compound  symmetry  case  theory  remark  isotropic ⁶⁹Ga hyperfine coupling a [MHz]  axial ⁶⁹Ga hyperfine coupling b (A∥ = a + 2b) [MHz]
ZB gallium(III) arsenide  -  pair made of hydrogen in an interstitial position and magnesium at the gallium position (H_i–Mg_Ga), charge -1, spin 1/2, about Cs symmetry, nucleus: Ga with 4 As at 2.44 to 2.46 Å, 7.95 Å from the atom with the most spin  PBEsol on HSE06 geometries  this charge is never the stable one; not fully relaxed; the isotropic part lacks core polarization  191  4.51
β-gallium(III) oxide  -  pair made of hydrogen in an interstitial position and lithium at the gallium position (H_i–Li_Ga), charge 0, spin 1/2, on the Ga site with 4 O at a mean 1.84 Å, about C1 symmetry, nucleus: Ga with 4 O at 1.82 to 1.86 Å, 3.3 Å from the atom with the most spin  PBEsol on HSE06 geometries  the isotropic part lacks core polarization  -22.8  0.68
wurtzite GaN  P63mc  Mn on Ga's site next to interstitial F, charge 0, spin 3/2, about Cs symmetry, nucleus: Ga with 4 N at 1.94 to 1.98 Å, 3.22 Å from the atom with the most spin  DD-PBE0 on HSE06 geometries  the isotropic part lacks core polarization  24.5  1.94
cubic gallium(III) phosphide  -  pair made of a vacant phosphorus site and magnesium at the gallium position (Va_P–Mg_Ga), charge -3, spin 1/2, about Cs symmetry, nucleus: Ga with 4 P at 2.35 to 2.38 Å, 4.17 Å from the atom with the most spin, mean of 2 alike  DD-PBE0 on HSE06 geometries  the isotropic part lacks core polarization  130  6.17
IGZO  P2/m, #10  pair made of lithium at the zinc position and aluminum at the zinc position (Li_Zn–Al_Zn), Ga and Zn ordered in rows, charge +1, spin 1/2, about C1 symmetry, nucleus: Ga with 5 O at 1.87 to 2.12 Å, 1.92 Å from the atom with the most spin  HSE06  the isotropic part lacks core polarization  -82.3  -1.27
periclase (magnesia)  -  pair made of gallium at the magnesium position and fluorine at the oxygen position (Ga_Mg–F_O), charge +1, spin 1/2, about C4v symmetry, nucleus: Ga with 5 O at 1.94 to 2.15 Å, part of the defect and with the most spin  DD-PBE0 on HSE06 geometries  this charge is never the stable one; the isotropic part lacks core polarization  6420  49.0
α-aluminum oxide  R-3c, #167  pair made of nitrogen at the oxygen position and gallium at the aluminum position (N_O–Ga_Al), charge 0, spin 1/2, about C1 symmetry, nucleus: Ga with 1 N at 1.89 Å and 5 O at 1.90 to 2.09 Å, part of the defect, 1.89 Å from the atom with the most spin  HSE06  the isotropic part lacks core polarization  -86.0  4.19